Simulation summary

When a Ga atom (bonded to 5 O; 3.46 Å from the defect) at interstitial H (charge -1; as a hydroxyl; nearest metals Zn at 2.3 Å, Ga at 2.4 Å, Ga at 2.4 Å, In at 2.8 Å and In at 3.2 Å) in a-InGaZnO (In:Ga:Zn = 1:3:2) is calculated with DFT (r2SCAN) (remark: such values missed their lab check; a learned potential made the glass; metals trap two of the electrons, and in HSE06 such forms are almost never as stable as charge +1; includes a lasting rearrangement of the glass), the ⁷¹Ga quadrupole coupling C_Q (eQV_zz/h) is 9.7 MHz and the ηQ is 0.83. We ran HSE06 on r2SCAN geometries on a Ga atom (bonded to 4 O; 3.69 Å from the defect) at an O vacancy holding one H (charge -1; as H on metal; the missing O was bonded to 1 In, 1 Ga and 2 Zn; nearest metals Ga at 1.5 Å, In at 1.9 Å, Zn at 2.2 Å, In at 3.0 Å and In at 3.6 Å) in a-InGaZnO (In:Ga:Zn = 2:1:2) (remark: such values missed their lab check; a learned potential made the glass; metals trap two of the electrons, and in HSE06 such forms are almost never as stable as charge +1) and found that its ⁷¹Ga quadrupole coupling C_Q (eQV_zz/h) is 12.8 MHz.